Simulation summary

compound & symmetry & method & D$_{calc}$ [g/cm^3] & formation energy with respect to competing phases [meV atom⁻¹] \\
\hline
Mg$_{3}$FeSi$_{2}$O$_{8}$ & #26 & r²SCAN+U & 3.53 & 1 \\